{"compound": "hexagonal Zn2Cu3Ca", "space_group": "P6/mmm", "method": "r2SCAN meta-GGA", "width of the hyperbolic range of photon energy [eV]": 0.00, "chroma C*": 13, "lightness L*": 89, "redness a*": 3, "yellowness b*": 12, "least plasma energy over polarisations [eV]": 5.98}
{"compound": "orthorhombic InCdMgLi", "space_group": "Pmn2_1", "method": "r2SCAN meta-GGA", "width of the hyperbolic range of photon energy [eV]": 0.00, "chroma C*": 5, "lightness L*": 91, "redness a*": -1, "yellowness b*": 4, "least plasma energy over polarisations [eV]": 5.22}
{"compound": "CaY2Zn4Ge2", "space_group": "P-3m1", "method": "r2SCAN meta-GGA", "width of the hyperbolic range of photon energy [eV]": 0.00, "chroma C*": 1, "lightness L*": 74, "redness a*": 0.00, "yellowness b*": 1, "least plasma energy over polarisations [eV]": 3.36}
{"compound": "cubic Rh4YLu", "space_group": "F-43m", "method": "r²SCAN+rVV10", "width of the hyperbolic range of photon energy [eV]": 0.00, "chroma C*": 4, "lightness L*": 83, "redness a*": 4, "yellowness b*": 2, "least plasma energy over polarisations [eV]": 3.71}
{"compound": "tetragonal GaCaN", "space_group": "P4/nmm", "method": "r²SCAN+rVV10", "width of the hyperbolic range of photon energy [eV]": 0.70, "chroma C*": 17, "lightness L*": 64, "redness a*": 12, "yellowness b*": 12, "least plasma energy over polarisations [eV]": 1.94}
{"compound": "ZrNiP", "space_group": "Pnma", "method": "r2SCAN meta-GGA", "width of the hyperbolic range of photon energy [eV]": 0.00, "chroma C*": 3, "lightness L*": 75, "redness a*": 1, "yellowness b*": 3, "least plasma energy over polarisations [eV]": 2.30}
{"compound": "hexagonal Ni2SbTe2", "space_group": "P6_3/mmc", "method": "r²SCAN+rVV10", "width of the hyperbolic range of photon energy [eV]": 0.00, "chroma C*": 1, "lightness L*": 80, "redness a*": 1, "yellowness b*": 0.00, "least plasma energy over polarisations [eV]": 2.62}
{"compound": "tetragonal Pt2MgCa", "space_group": "P4/mmm", "method": "r2SCAN meta-GGA", "width of the hyperbolic range of photon energy [eV]": 0.00, "chroma C*": 6, "lightness L*": 86, "redness a*": 1, "yellowness b*": 6, "least plasma energy over polarisations [eV]": 5.41}
{"compound": "tetragonal CdMg2", "space_group": "I4/mmm", "method": "r2SCAN meta-GGA", "width of the hyperbolic range of photon energy [eV]": 0.00, "chroma C*": 0.00, "lightness L*": 96, "redness a*": 0.00, "yellowness b*": 0.00, "least plasma energy over polarisations [eV]": 8.21}
{"compound": "cubic Lu3CSb", "space_group": "Pm-3m", "method": "r2SCAN meta-GGA", "width of the hyperbolic range of photon energy [eV]": 0.00, "chroma C*": 13, "lightness L*": 67, "redness a*": 9, "yellowness b*": 9, "least plasma energy over polarisations [eV]": 4.96}
{"compound": "Li5Cd3", "space_group": "P63/mcm", "method": "r2SCAN meta-GGA", "width of the hyperbolic range of photon energy [eV]": 0.00, "chroma C*": 5, "lightness L*": 93, "redness a*": -1, "yellowness b*": 5, "least plasma energy over polarisations [eV]": 4.57}
{"compound": "orthorhombic Sn2Ru2Ba", "space_group": "Fddd", "method": "r2SCAN meta-GGA", "width of the hyperbolic range of photon energy [eV]": 0.00, "chroma C*": 5, "lightness L*": 75, "redness a*": 1, "yellowness b*": 5, "share of sunlight that a flat surface absorbs [%]": 51}
{"compound": "tetragonal In7Sr", "space_group": "P4/mmm", "method": "r2SCAN meta-GGA", "width of the hyperbolic range of photon energy [eV]": 0.00, "chroma C*": 0.00, "lightness L*": 93, "redness a*": 0.00, "yellowness b*": 0.00, "least plasma energy over polarisations [eV]": 6.07}
{"compound": "tetragonal Zr4P4S", "space_group": "I4/m", "method": "r2SCAN meta-GGA", "width of the hyperbolic range of photon energy [eV]": 0.00, "chroma C*": 2, "lightness L*": 68, "redness a*": 2, "yellowness b*": -1, "least plasma energy over polarisations [eV]": 3.47}
{"compound": "Pt4In4Al", "space_group": "R-3m", "method": "r2SCAN meta-GGA", "width of the hyperbolic range of photon energy [eV]": 0.00, "chroma C*": 10, "lightness L*": 81, "redness a*": 1, "yellowness b*": 10, "least plasma energy over polarisations [eV]": 5.39}
{"compound": "orthorhombic Ag4Y3Si4", "space_group": "Immm", "method": "r2SCAN meta-GGA", "width of the hyperbolic range of photon energy [eV]": 0.00, "chroma C*": 1, "lightness L*": 74, "redness a*": 1, "yellowness b*": -1, "least plasma energy over polarisations [eV]": 2.08}
{"compound": "trigonal Al5Ta3C2", "space_group": "P-3m1", "method": "r2SCAN meta-GGA", "width of the hyperbolic range of photon energy [eV]": 0.00, "chroma C*": 2, "lightness L*": 88, "redness a*": -1, "yellowness b*": -2, "least plasma energy over polarisations [eV]": 3.06}
{"compound": "orthorhombic Ni2SrSi", "space_group": "Pmmn", "method": "r2SCAN meta-GGA", "width of the hyperbolic range of photon energy [eV]": 0.32, "chroma C*": 7, "lightness L*": 78, "redness a*": 1, "yellowness b*": 7, "least plasma energy over polarisations [eV]": 1.08}
{"compound": "cubic CdHgNa6", "space_group": "Fm-3m", "method": "r2SCAN meta-GGA", "width of the hyperbolic range of photon energy [eV]": 0.00, "chroma C*": 4, "lightness L*": 93, "redness a*": 3, "yellowness b*": 3, "least plasma energy over polarisations [eV]": 3.94}
{"compound": "tetragonal YSbSe", "space_group": "P4/nmm", "method": "r2SCAN meta-GGA", "width of the hyperbolic range of photon energy [eV]": 0.86, "chroma C*": 3, "lightness L*": 66, "redness a*": 3, "yellowness b*": 0.00, "least plasma energy over polarisations [eV]": 0.42}
{"compound": "cubic Sn3BeBa", "space_group": "Pm-3m", "method": "r2SCAN meta-GGA", "width of the hyperbolic range of photon energy [eV]": 0.00, "chroma C*": 7, "lightness L*": 90, "redness a*": 1, "yellowness b*": 7, "least plasma energy over polarisations [eV]": 6.36}
{"compound": "MgPdSn", "space_group": "Pnma", "method": "r2SCAN meta-GGA", "width of the hyperbolic range of photon energy [eV]": 0.00, "chroma C*": 6, "lightness L*": 85, "redness a*": 2, "yellowness b*": 6, "least plasma energy over polarisations [eV]": 4.48}
{"compound": "Na6Pd2As", "space_group": "P-62m", "method": "r2SCAN meta-GGA", "width of the hyperbolic range of photon energy [eV]": 0.39, "chroma C*": 14, "lightness L*": 80, "redness a*": 2, "yellowness b*": 14, "least plasma energy over polarisations [eV]": 2.44}
{"compound": "hexagonal PtBaSi", "space_group": "P6_3/mmc", "method": "r2SCAN meta-GGA", "width of the hyperbolic range of photon energy [eV]": 0.00, "chroma C*": 6, "lightness L*": 81, "redness a*": -4, "yellowness b*": 4, "least plasma energy over polarisations [eV]": 2.41}
{"compound": "tetragonal Au2CaGe2", "space_group": "I4/mmm", "method": "r2SCAN meta-GGA", "width of the hyperbolic range of photon energy [eV]": 0.00, "chroma C*": 9, "lightness L*": 73, "redness a*": -1, "yellowness b*": -9, "least plasma energy over polarisations [eV]": 5.24}
{"compound": "shandite-type Pb2Ni3Se2", "space_group": "R-3m", "method": "r²SCAN+rVV10", "width of the hyperbolic range of photon energy [eV]": 0.00, "chroma C*": 1, "lightness L*": 76, "redness a*": -1, "yellowness b*": 0.00, "least plasma energy over polarisations [eV]": 2.18}
{"compound": "monoclinic IrNa2O3", "space_group": "C2/m", "method": "r2SCAN meta-GGA", "width of the hyperbolic range of photon energy [eV]": 0.31, "chroma C*": 12, "lightness L*": 43, "redness a*": 0.00, "yellowness b*": -12, "share of sunlight that a flat surface absorbs [%]": 79}
{"compound": "orthorhombic Bi2SrLiBr", "space_group": "Pmmn", "method": "r²SCAN+rVV10", "width of the hyperbolic range of photon energy [eV]": 1.52, "chroma C*": 11, "lightness L*": 84, "redness a*": 0.00, "yellowness b*": 11, "least plasma energy over polarisations [eV]": 0.40}
{"compound": "tetragonal Sn4MgLi", "space_group": "P4/mmm", "method": "r2SCAN meta-GGA", "width of the hyperbolic range of photon energy [eV]": 0.00, "chroma C*": 1, "lightness L*": 92, "redness a*": 1, "yellowness b*": 1, "least plasma energy over polarisations [eV]": 5.39}
{"compound": "YGa2", "space_group": "P6/mmm", "method": "r²SCAN+rVV10", "width of the hyperbolic range of photon energy [eV]": 0.00, "chroma C*": 3, "lightness L*": 74, "redness a*": -1, "yellowness b*": 3, "least plasma energy over polarisations [eV]": 4.24}
{"compound": "orthorhombic AlScB4", "space_group": "Pbam", "method": "r2SCAN meta-GGA", "width of the hyperbolic range of photon energy [eV]": 0.00, "chroma C*": 3, "lightness L*": 73, "redness a*": 2, "yellowness b*": 2, "least plasma energy over polarisations [eV]": 3.05}
{"compound": "pyrite-type RhTe2", "method": "r2SCAN meta-GGA", "width of the hyperbolic range of photon energy [eV]": 0.00, "chroma C*": 1, "lightness L*": 75, "redness a*": 0.00, "yellowness b*": -1, "least plasma energy over polarisations [eV]": 4.01}